MgO$_5$V$_2$ in Cmcm, [001] axis strained uniaxially by -1.2% by DFT (r2SCAN) => maximum distance from O to its first-shell neighbors 2.031 Å, mean transverse normal strain 0.356 %
ZnWO4 in P2/c, +1% uniaxial strain along [001] by hybrid DFT (HSE06) => maximum distance from O to its first-shell neighbors 2.128 Å, mean transverse normal strain -0.355 %
molybdenum oxydibromide (MoOBr$_2$) in C2/m, 2 GPa by r2SCAN+rVV10 => maximum distance from O to its first-shell neighbors 1.878 Å, volumetric change -5.078 %
tantala (Ta$_2$O$_5$) in Pbam, [100] axis strained uniaxially by -1% by DFT (r2SCAN) => maximum distance from O to its first-shell neighbors 2.048 Å
C15H30InN3O3S3 in P-1 by r2SCAN+D3(BJ) => maximum distance from O to its first-shell neighbors 1.277 Å
O$_6$TeW in Cmmm by DFT (r2SCAN) => maximum distance from O to its first-shell neighbors 1.924 Å
HfO$_5$PbSi in C2/c, (100) biaxial strain, ε = -1.5% by DFT (r2SCAN) => maximum distance from O to its first-shell neighbors 1.973 Å, lattice strain perpendicular to the (100) planes 0.632 %
C$_4$H$_{12}$Br$_6$O$_4$Ta$_2$ in P-1, 0.5 GPa by r2SCAN+D3(BJ) => maximum distance from O to its first-shell neighbors 1.450 Å, volumetric change -3.954 %
MgMnMo$_2$O$_8$ in P2, (010) biaxial strain, ε = +1% by hybrid DFT (HSE06) => maximum distance from O to its first-shell neighbors 2.184 Å, lattice strain perpendicular to the (010) planes -0.892 %
HfO$_8$Ti$_3$ in Immm, [100] axis strained uniaxially by +0.8% by hybrid DFT (HSE06) => maximum distance from O to its first-shell neighbors 2.069 Å, mean transverse normal strain -0.266 %
p-chloranil (C$_6$Cl$_4$O$_2$), (001) biaxial strain, ε = -1.5% by HSE06+D3 => maximum distance from O to its first-shell neighbors 1.212 Å
Zn4Si3GeO12 in P-1, at 2.5 GPa by hybrid DFT (HSE06) => maximum distance from O to its first-shell neighbors 2.159 Å, volumetric change -0.920 %
C$_5$H$_8$NO$_3$PS in P2$_1$/c, 3 GPa by r2SCAN+D3(BJ) => maximum distance from O to its first-shell neighbors 1.599 Å, volumetric change -10.99 %
C$_6$H$_7$N$_3$OS in P2$_1$/c, 4 GPa by HSE06+D3 => maximum distance from O to its first-shell neighbors 1.253 Å, volumetric change -17.43 %
BaIrO$_2$ in Cmcm, (010) biaxial strain, ε = -1% by DFT (r2SCAN) => maximum distance from O to its first-shell neighbors 2.027 Å, lattice strain perpendicular to the (010) planes 0.709 %
Te2SeSO8 in Cm, +1% uniaxial strain along [010] by DFT (r2SCAN) => maximum distance from O to its first-shell neighbors 2.063 Å, mean transverse normal strain -0.172 %
IrO$_6$Sr$_2$Zr in C2/m, 6 GPa by DFT (r2SCAN) => maximum distance from O to its first-shell neighbors 2.051 Å, volumetric change -3.096 %
CH$_3$F$_2$NOS in P-1, 1 GPa by r2SCAN+D3(BJ) => maximum distance from O to its first-shell neighbors 1.415 Å, volumetric change -7.410 %
O$_8$Pb$_2$Zr$_3$ in C2/m, (010) biaxial strain, ε = +1.5% by hybrid DFT (HSE06) => maximum distance from O to its first-shell neighbors 2.308 Å, lattice strain perpendicular to the (010) planes -0.650 %
beta-copper gallium oxide, [001] axis strained uniaxially by -0.8% by DFT (r2SCAN) => maximum distance from O to its first-shell neighbors 2.221 Å, mean transverse normal strain 0.362 %
β-tellurium dioxide by HSE06+D3 => maximum distance from O to its first-shell neighbors 2.124 Å
C7H5Br2NO2 in P-1, at 3 GPa by r2SCAN+D3(BJ) => maximum distance from O to its first-shell neighbors 1.004 Å, volumetric change -13.60 %
C$_7$H$_{10}$O$_5$ in P2$_1$, 3 GPa by r2SCAN+D3(BJ) => maximum distance from O to its first-shell neighbors 1.472 Å, volumetric change -12.98 %
As$_2$BaO$_8$V in C2/m, 5 GPa by DFT (r2SCAN) => maximum distance from O to its first-shell neighbors 1.931 Å, volumetric change -7.883 %
X2-scandium oxyorthosilicate, (001) biaxial strain, ε = +0.75% by DFT (r2SCAN) => maximum distance from O to its first-shell neighbors 2.351 Å, lattice strain perpendicular to the (001) planes -0.936 %
Bi$_2$O$_6$Te in Cmce, (100) biaxial strain, ε = -1% by DFT (r2SCAN) => maximum distance from O to its first-shell neighbors 2.336 Å, lattice strain perpendicular to the (100) planes 0.664 %
CuMo$_2$O$_8$Zn in P-1 by DFT (r2SCAN) => maximum distance from O to its first-shell neighbors 2.201 Å
CH$_3$N$_3$O$_2$Se in P-1, 2 GPa by r2SCAN+D3(BJ) => maximum distance from O to its first-shell neighbors 1.611 Å, volumetric change -9.065 %
orthorhombic SZO in Pnma, [100] axis strained uniaxially by +1.2% by hybrid DFT (HSE06) => maximum distance from O to its first-shell neighbors 2.107 Å, mean transverse normal strain -0.314 %
scandium dioxide (ScO$_2$) in C2/m, (001) biaxial strain, ε = +2.4% by hybrid DFT (HSE06) => maximum distance from O to its first-shell neighbors 2.170 Å, lattice strain perpendicular to the (001) planes -2.296 %
O$_6$SnTa$_2$ in C2/c, (010) biaxial strain, ε = -3% by hybrid DFT (HSE06) => maximum distance from O to its first-shell neighbors 2.125 Å, lattice strain perpendicular to the (010) planes 2.517 %
CuV2O6 in P-1, -1% uniaxial strain along [001] by hybrid DFT (HSE06) => maximum distance from O to its first-shell neighbors 1.967 Å